{"compound": "hydrogen-covered silicon (001) 2×1 surface", "system": "reaction SiH4(g) + H* → SiH3* + H2(g) (exchange with a surface group; the molecule's Si atom gives one of its own H atoms to the leaving group, and takes the surface's) at a surface Si atom, periodic surface cell, 2.36 nm²", "method": "transition-state theory on rev-vdW-DF2//r²SCAN+rVV10", "remark": "not checked against measurements", "lg(r/s⁻¹) per free surface site, gas → TS, 1 Torr, 400 °C": -10.3, "lg(r/s⁻¹) per free surface site, gas → TS, 1 Torr, 600 °C": -6.6, "lg(r/s⁻¹) per free surface site, gas → TS, 1 Torr, 800 °C": -4.2, "lg(r/s⁻¹) per free surface site, gas → TS, 1 Torr, 1000 °C": -2.6}
{"compound": "low-cristobalite SiO2(101) with 4.9 single silanol groups per square nanometre", "system": "reaction O-HfCl3* + N2H4 → O-HfCl2(NHNH2)* + HCl (co-reactant's ligand exchange; following O-H* + HfCl4 → O-HfCl3* + HCl; the grafted Hf is bonded to one O and one OH of the surface), periodic surface cell, 1.63 nm²", "method": "transition-state theory on rev-vdW-DF2//r²SCAN+rVV10", "remark": "r2SCAN+rVV10 missed its lab check on barriers; the products lie above the transition state; the saddle may be that of another motion", "lg(r/s⁻¹) per free surface site, gas → TS, 1 Torr, 300 °C": 1.0, "lg(r/s⁻¹) per free surface site, gas → TS, 1 Torr, 400 °C": 1.1, "log10 of the rate constant in s⁻¹ from the adsorbed state at 100 °C": -3.9, "log10 of the rate constant in s⁻¹ from the adsorbed state at 200 °C": -0.2, "log10 of the rate constant in s⁻¹ from the adsorbed state at 300 °C": 2.2, "log10 of the rate constant in s⁻¹ from the adsorbed state at 400 °C": 4.0}